Calculated properties

CuAl2S4 [Fd-3m]
functional: HSE06
calculated band gap: 0.00 eV

Rb4BaSi3O9 [Ama2]
functional: r2SCAN
calculated band gap: 4.89 eV

K2PbZn2S4 [C2/m]
functional: HSE06
calculated band gap: 2.26 eV

MoF4 [P1, no. 1]
functional: HSE06
calculated band gap: 2.98 eV

Rh2Pt9Zn [P4/mmm]
functional: r2SCAN
calculated band gap: 0.00 eV

Sn2Ni2Ce [P4/nmm, no. 129]
functional: HSE06
calculated band gap: 0.00 eV
expt.: band gap = 0 eV (CaBe2Ge2 type, a metal, no gap)

C7H15NO3 [P21, no. 4]
functional: r2SCAN+rVV10
calculated band gap: 5.51 eV

GaAgPt2 [P4/mmm, no. 123]
functional: r2SCAN
calculated band gap: 0.00 eV

ordered Sr3As0.5P1.5 [P21/c, no. 14]
functional: HSE06
calculated band gap: 1.60 eV

Sb17S27 [P1, no. 1]
functional: HSE06
calculated band gap: 0.00 eV

La3WO9B [P63, no. 173]
functional: GW (G₀W₀@r2SCAN)
calculated band gap: 5.26 eV

In3Rh4Nb [I4/mmm, no. 139]
functional: r2SCAN
calculated band gap: 0.00 eV